First-principles data

Si substituting for O (3-fold site) in SrSnO3 (Imma) (1 in 18) was studied in PBEsol+D3(BJ) (remark: doubtful: it includes the strain energy of another functional's geometry), where its substitution energy equals 7.9 eV. Within vdW-DF, the (110) surface of VMnCoSi (F-43m) (4.0 Å film) (remark: doubtful) is found to have a net moment of 0.2 μB/atom. V_Ti[0] (site 2 of 3) in orthorhombic Al₈CuTi₃ (Imm2) (pure-element reservoirs, 24-atom supercell) was studied in LDA (remark: doubtful: it includes the strain energy of another functional's geometry), where its defect formation energy equals 2.2 eV. Pb substituting for Al in TiNb2Ru4Al (R-3m) (1 in 4) was studied in N12, where its substitution energy equals 3.1 eV. A neutral Sc-on-Y antisite in YScTe (P4/nmm) (24-atom cell) was studied in LDA, where its density of states within about 0.4 eV of the Fermi level equals 0.885 states/eV per atom. Vac_V[0] in cubic AlIrV₆ (Pm3̄) (32-site supercell) was studied in r2SCAN, where its density of states within about 0.4 eV of the Fermi level equals 0.906 states/eV per atom. Within LAK, In substituting for Ga in BaAu2GaGe (I-4m2) (20% In) is found to have a density of states within about 0.4 eV of the Fermi level of 0.439 states/eV per atom. Within PBEsol, monoclinic PbInTlHgBr₄ (Cm) is found to have a shear modulus (Hill average) of 7.75 GPa, a Young's modulus (Hill average) of 20.56 GPa, an energy of mixing from HgTl2PbBr4 and HgIn2PbBr4 in the C2/m structure of -0.106 meV/atom, a Poisson's ratio (Hill average) of 0.327, a longitudinal speed of sound in a polycrystal of 2.094 km/s and a transverse speed of sound in a polycrystal of 1.062 km/s. An ultrathin sheet of TaZr₂Se₆ was studied in LDA, where its work function equals 5.3 eV. Within r2SCAN, tetragonal In₂ZnLaMg(1 0 0) (I4̄m2) (film 9.0 angstroms in thickness) is found to have a surface energy of 1.0 J/m2. Within Stillinger-Weber (force field), triclinic Hg₂Cd₃ZnS₆ (P1) is found to have a bulk modulus of 65 GPa. Within HSE06, Hf_Nb in tetragonal SnNbTi₂ (P4₂/mmc) (1/8 substitution) is found to have a density of states within about 0.4 eV of the Fermi level of 0.957 states/eV per atom. Within SCAN+rVV10, Cd substituting for Zn in ZnInGa3 (P1) (1 in 5) is found to have a density of states within about 0.4 eV of the Fermi level of 0.334 states/eV per atom. Within HSE06, orthorhombic SnGe₂Se₂Te (Cmc2₁) is found to have a calculated band gap of 1.0 eV. Cs substituting for K in K2MnF6 (Fm-3m) (1 in 8) was studied in SOGGA11 (remark: doubtful: it includes the strain energy of another functional's geometry), where its substitution energy equals 0.0 eV. monoclinic AlCuSSe (Cc) was studied in PET-OMat-S (machine-learned potential), where its energy of formation equals -0.7 eV/atom. monoclinic SnGeSe₄ (C2/c) was studied in LDA (remark: doubtful: the gap is so narrow that the bands may be crossed or inverted), where its calculated band gap equals 0.1 eV. Within WC, trigonal Zr₆N₆Te₂S (P3̄1m) (remark: doubtful: it includes the strain energy of another functional's geometry) is found to have an energy of mixing from Zr2N2Te and Zr2N2S in the P-3m1 structure of 43.87 meV/atom. Within HSE06, V_Cu[0] (site 3 of 3) in tetragonal Ga₃ZnCu₄Ca₂ (P4̄m2) (pure-element reservoirs, 30-atom supercell) (remark: doubtful: it includes the strain energy of another functional's geometry) is found to have a defect formation energy of 0.5 eV. Se_O (4-fold site) in orthorhombic CaGeO₃ perovskite (1/24 substitution) was studied in PBEsol, where its substitution energy equals 5.9 eV. Within PBEsol, orthorhombic Al₃Ti₄ (Cmmm) is found to have a density of states within about 0.4 eV of the Fermi level of 0.688 states/eV per atom. Within LDA, a (100) surface slab of Ni₃Ru₄ (~8 Å thick ({221} of the parent cubic lattice), outermost Ru replaced by Rh) is found to have a work function of 4.8 eV. As_S in a sheet of TiSSe (1/12 substitution) was studied in LDA, where its work function equals 5.8 eV. Within HSE06, Sb substituting for Te (site 2 of 3) in Cd5ZnSe3Te3 (P3m1) (1 in 9) is found to have a calculated gap between filled and empty levels of 0.000 eV. Within vdW-DF-cx, CsCl-type RuTi is found to have a density of states within about 0.4 eV of the Fermi level of 0.299 states/eV per atom. Within r2SCAN, the (110) surface of Ge3Se4 (C2/m) (3.6 Å film) (remark: doubtful) is found to have a density of states within about 0.2 eV of the Fermi level of 0.452 states/eV per atom. Within PET-MAD-S 1.6 (machine-learned potential), Heusler InNi₂Mg(1 1 0) (film 4.3 angstroms in thickness) is found to have a surface energy of 1.2 J/m2. orthorhombic In₂PdZr(0 0 1) (Cmcm) (film 10.4 angstroms in thickness) was studied in HSE06 (remark: doubtful: it includes the strain energy of another functional's geometry), where its surface energy equals 1.5 J/m2. Hf_V (site 2 of 3) in trigonal V₅Ba₅O₁₄ (P3̄m1) (1/5 substitution) was studied in BEEF-vdW, where its density of states within about 0.4 eV of the Fermi level equals 0.361 states/eV per atom, its spin polarisation near the Fermi level equals 79.17 %, its net spin moment of the cell equals 4 μB and its largest spin moment on one atom equals 1.603 μB. Al substituting for B in CuBO2 (I-42d) (1 in 10) was studied in HSE06 (remark: doubtful: it includes the strain energy of another functional's geometry), where its substitution energy equals -1.6 eV. Within WC, a (100) surface slab of InBaP (thickness t ≈ 8 Å (ordered-cell indices), Ca substitution at the outermost Ba sites) is found to have a work function of 3.7 eV. Within r2SCAN, SmSeO3Cl (Pnma) is found to have an energy of formation of -2.1 eV/atom.